DFT results

When hydrogen interstitial near the heterointerface of an amorphous La2O3 film on amorphous SiO2 (distance to interface 2 = 1.8 Å, in a-La2O3, CN(O) = 1 at q = +1, CN(La) = 3 at q = -1) is calculated with HISS (remark: one site in one model; a metastable level in HSE06; includes a wider rearrangement of the stack; the H stays a proton, with its electrons on the stack's own atoms; not converged with the cell's size; the same calculation in HSE06 missed its lab check), the transition level above valence band of amorphous La2O3 (+1/0) is 4.58 eV.
When hydrogen interstitial near the heterointerface of an amorphous La2O3 film on amorphous HfO2 (distance to interface 2 = 6.3 Å, in a-La2O3, CN(O) = 1 at q = +1, CN(La) = 4 at q = -1) is calculated with HSE06 hybrid DFT (remark: one site in one model; its depth differs with its charge; this method missed its lab check), the transition level above valence band of amorphous La2O3 (+1/-1) is 3.14 eV, the transition level below conduction band of amorphous La2O3 (+1/-1) is 1.58 eV, the transition level above valence band of amorphous HfO2 (+1/-1) is 3.85 eV and the transition level below conduction band of amorphous HfO2 (+1/-1) is 1.71 eV.